1. BaGeOsO₆ (P312): DFT (PBEsol) C33 92.01 GPa, C44 28.19 GPa, Poisson's ratio from the Hill-averaged bulk and shear moduli 0.336, polycrystalline longitudinal sound velocity 4.668 km/s, transverse wave speed c_T in a polycrystalline solid 2.321 km/s, Debye temperature from elastic constants 319.2 K
2. Ta₅Mo₂ (R3̄m): HSE06 hybrid DFT C33 373.4 GPa, C44 84.69 GPa, Poisson's ratio from the Hill-averaged bulk and shear moduli 0.335
3. Zr₂RuGa₃ (P6₃/mmc): DFT (PBEsol) C33 295.3 GPa, C44 95.00 GPa, Poisson's ratio from the Hill-averaged bulk and shear moduli 0.272, polycrystalline longitudinal sound velocity 5.621 km/s, transverse wave speed c_T in a polycrystalline solid 3.144 km/s, Debye temperature from elastic constants 410.5 K
4. YScSn (P4/nmm): DFT (PBEsol) C33 160.4 GPa, C44 37.08 GPa, Poisson's ratio from the Hill-averaged bulk and shear moduli 0.262, polycrystalline longitudinal sound velocity 4.731 km/s, transverse wave speed c_T in a polycrystalline solid 2.688 km/s, Debye temperature from elastic constants 302.0 K
5. CdSnO3 (R3c): r2SCAN meta-GGA C33 214.8 GPa, C44 79.87 GPa, Poisson's ratio from the Hill-averaged bulk and shear moduli 0.303, polycrystalline longitudinal sound velocity 6.132 km/s, transverse wave speed c_T in a polycrystalline solid 3.260 km/s, Debye temperature from elastic constants 468.7 K; vs lab value: CdSnO3 (perovskite structure, Pnma): longitudinal speed of sound 6.33 km/s (polycrystal), transverse speed of sound 3.38 km/s (polycrystal)
6. Ti₂Ni₂Ga (P4/mbm): DFT (PBEsol) C33 241.4 GPa, C44 82.14 GPa, Poisson's ratio from the Hill-averaged bulk and shear moduli 0.307, polycrystalline longitudinal sound velocity 6.132 km/s, transverse wave speed c_T in a polycrystalline solid 3.239 km/s, Debye temperature from elastic constants 453.3 K
7. RuNi2Al3 (P4/mmm): DFT (PBEsol) C33 323.8 GPa, C44 116.8 GPa, Poisson's ratio from the Hill-averaged bulk and shear moduli 0.270, polycrystalline longitudinal sound velocity 6.877 km/s, transverse wave speed c_T in a polycrystalline solid 3.860 km/s, Debye temperature from elastic constants 554.4 K
8. Ru₃Ir₂NiAl₂ (P4/mmm): DFT (PBEsol) C33 328.9 GPa, C44 192.4 GPa, Poisson's ratio from the Hill-averaged bulk and shear moduli 0.255, polycrystalline longitudinal sound velocity 6.088 km/s, transverse wave speed c_T in a polycrystalline solid 3.493 km/s, Debye temperature from elastic constants 490.1 K
9. Hf₃Zr₂CN₄ (I4/mmm): DFT (PBEsol) C33 594.7 GPa, C44 141.0 GPa, Poisson's ratio from the Hill-averaged bulk and shear moduli 0.235, polycrystalline longitudinal sound velocity 6.735 km/s, transverse wave speed c_T in a polycrystalline solid 3.965 km/s, Debye temperature from elastic constants 575.7 K
10. CaLaNi4Ge2 (P-6m2): DFT (PBEsol) C33 117.8 GPa, C44 21.40 GPa, Poisson's ratio from the Hill-averaged bulk and shear moduli 0.305, polycrystalline longitudinal sound velocity 4.637 km/s, transverse wave speed c_T in a polycrystalline solid 2.458 km/s, Debye temperature from elastic constants 316.0 K
11. Ca₆ZnGa (I4/mmm): DFT (PBEsol) C33 36.49 GPa, C44 19.98 GPa, Poisson's ratio from the Hill-averaged bulk and shear moduli 0.221, polycrystalline longitudinal sound velocity 4.431 km/s, transverse wave speed c_T in a polycrystalline solid 2.651 km/s, Debye temperature from elastic constants 275.8 K
12. Hf2ZrTiN4 (R-3m): DFT (PBEsol) C33 457.6 GPa, C44 209.6 GPa, Poisson's ratio from the Hill-averaged bulk and shear moduli 0.238, polycrystalline longitudinal sound velocity 7.003 km/s, transverse wave speed c_T in a polycrystalline solid 4.108 km/s, Debye temperature from elastic constants 609.5 K
13. Sc5As4S (I4/m): DFT (PBEsol) C33 225.6 GPa, C44 46.65 GPa, Poisson's ratio from the Hill-averaged bulk and shear moduli 0.231, polycrystalline longitudinal sound velocity 6.114 km/s, transverse wave speed c_T in a polycrystalline solid 3.617 km/s, Debye temperature from elastic constants 445.0 K
14. Sr₃Mg₂ (P4/mmm): AM05 C33 32.44 GPa, C44 18.75 GPa, Poisson's ratio from the Hill-averaged bulk and shear moduli 0.255, polycrystalline longitudinal sound velocity 3.815 km/s, transverse wave speed c_T in a polycrystalline solid 2.188 km/s, Debye temperature from elastic constants 214.9 K
15. ordered Zr₀.₅Ti₁.₅Mn (P4/mmm): HSE06 hybrid DFT C33 216.3 GPa, C44 52.06 GPa, Poisson's ratio from the Hill-averaged bulk and shear moduli 0.298
16. AgCd₂AlS₄ (I4̄2m): DFT-LDA C33 84.07 GPa, C44 26.61 GPa, highest Gamma-point phonon wavenumber of the calculated cell 438.6 1/cm, Poisson's ratio from the Hill-averaged bulk and shear moduli 0.382, polycrystalline longitudinal sound velocity 4.667 km/s, transverse wave speed c_T in a polycrystalline solid 2.041 km/s
17. NaAgIn₂Te₄ (I4̄2m): DFT (PBEsol) C33 45.57 GPa, C44 9.21 GPa, Poisson's ratio from the Hill-averaged bulk and shear moduli 0.381, polycrystalline longitudinal sound velocity 2.935 km/s, transverse wave speed c_T in a polycrystalline solid 1.285 km/s, Debye temperature from elastic constants 132.0 K
18. ScTiIr (P6̄2m): DFT (PBEsol) C33 190.5 GPa, C44 35.20 GPa, Poisson's ratio from the Hill-averaged bulk and shear moduli 0.395, polycrystalline longitudinal sound velocity 4.574 km/s, transverse wave speed c_T in a polycrystalline solid 1.902 km/s, Debye temperature from elastic constants 246.2 K
19. Ta₄FeZn (P4/mcc): DFT (PBEsol) C33 309.8 GPa, C44 89.06 GPa, Poisson's ratio from the Hill-averaged bulk and shear moduli 0.326, polycrystalline longitudinal sound velocity 4.588 km/s, transverse wave speed c_T in a polycrystalline solid 2.333 km/s, Debye temperature from elastic constants 309.8 K
20. AlSiS₃ (P3̄1m): DFT (PBEsol) C33 95.32 GPa, C44 36.51 GPa, highest Gamma-point phonon wavenumber of the calculated cell 500.9 1/cm, Poisson's ratio from the Hill-averaged bulk and shear moduli 0.237, polycrystalline longitudinal sound velocity 6.981 km/s, transverse wave speed c_T in a polycrystalline solid 4.100 km/s
21. Ta₃PdPt₂ (P4/mmm): DFT (PBEsol) C33 423.1 GPa, C44 154.8 GPa, Poisson's ratio from the Hill-averaged bulk and shear moduli 0.303, polycrystalline longitudinal sound velocity 4.766 km/s, transverse wave speed c_T in a polycrystalline solid 2.535 km/s, Debye temperature from elastic constants 335.8 K
22. Hf₆GaP₂ (P6̄2m): DFT (PBEsol) C33 219.3 GPa, C44 97.83 GPa, Poisson's ratio from the Hill-averaged bulk and shear moduli 0.264, polycrystalline longitudinal sound velocity 4.622 km/s, transverse wave speed c_T in a polycrystalline solid 2.617 km/s, Debye temperature from elastic constants 330.3 K
23. W₂PtAl₃ (R3̄m): DFT (PBEsol) C33 476.2 GPa, C44 121.5 GPa, Poisson's ratio from the Hill-averaged bulk and shear moduli 0.247, polycrystalline longitudinal sound velocity 5.545 km/s, transverse wave speed c_T in a polycrystalline solid 3.215 km/s, Debye temperature from elastic constants 435.4 K
24. Zr₅Ag (P4/mmm): DFT (PBEsol) C33 135.6 GPa, C44 57.39 GPa, Poisson's ratio from the Hill-averaged bulk and shear moduli 0.338, polycrystalline longitudinal sound velocity 4.538 km/s, transverse wave speed c_T in a polycrystalline solid 2.245 km/s, Debye temperature from elastic constants 270.8 K
25. BaIn2Po4 (I422): r2SCAN meta-GGA C33 48.46 GPa, C44 13.85 GPa, Poisson's ratio from the Hill-averaged bulk and shear moduli 0.254, polycrystalline longitudinal sound velocity 2.305 km/s, transverse wave speed c_T in a polycrystalline solid 1.323 km/s, Debye temperature from elastic constants 126.9 K
26. ScCoGe (P6̄2m): DFT (PBEsol) C33 211.8 GPa, C44 103.1 GPa, Poisson's ratio from the Hill-averaged bulk and shear moduli 0.270, polycrystalline longitudinal sound velocity 6.150 km/s, transverse wave speed c_T in a polycrystalline solid 3.452 km/s, Debye temperature from elastic constants 466.7 K
27. Au₆AgSn₈ (R3̄): DFT (PBEsol) C33 86.97 GPa, C44 6.69 GPa, Poisson's ratio from the Hill-averaged bulk and shear moduli 0.463, polycrystalline longitudinal sound velocity 2.784 km/s, transverse wave speed c_T in a polycrystalline solid 0.734 km/s, Debye temperature from elastic constants 87.19 K
28. SrTaNO₂ (I4cm): DFT (PBEsol) C33 217.3 GPa, C44 109.6 GPa, highest Gamma-point phonon wavenumber of the calculated cell 914.6 1/cm, Poisson's ratio from the Hill-averaged bulk and shear moduli 0.224, polycrystalline longitudinal sound velocity 6.056 km/s, transverse wave speed c_T in a polycrystalline solid 3.613 km/s
29. Hf₄ZrC₂N₃ (I4mm): DFT (PBEsol) C33 591.8 GPa, C44 162.1 GPa, Poisson's ratio from the Hill-averaged bulk and shear moduli 0.208, polycrystalline longitudinal sound velocity 6.540 km/s, transverse wave speed c_T in a polycrystalline solid 3.973 km/s, Debye temperature from elastic constants 573.3 K
30. HfZrSiGeO8 (I-4m2): r2SCAN meta-GGA C33 474.7 GPa, C44 101.0 GPa, mixing enthalpy with respect to I4̄m2 Hf₂SiGeO₈ and I4̄m2 Zr₂SiGeO₈ 1.116 meV atom⁻¹, Poisson's ratio from the Hill-averaged bulk and shear moduli 0.303, polycrystalline longitudinal sound velocity 7.683 km/s, transverse wave speed c_T in a polycrystalline solid 4.081 km/s
31. LaTa₂Ru₃ (P4/mmm): DFT (PBEsol) C33 315.5 GPa, C44 46.58 GPa, Poisson's ratio from the Hill-averaged bulk and shear moduli 0.315, polycrystalline longitudinal sound velocity 4.652 km/s, transverse wave speed c_T in a polycrystalline solid 2.416 km/s, Debye temperature from elastic constants 310.2 K
32. Ca₃PdAl₃Ge₂ (P6̄2m): DFT (PBEsol) C33 130.9 GPa, C44 67.64 GPa, Poisson's ratio from the Hill-averaged bulk and shear moduli 0.217, polycrystalline longitudinal sound velocity 5.736 km/s, transverse wave speed c_T in a polycrystalline solid 3.448 km/s, Debye temperature from elastic constants 418.6 K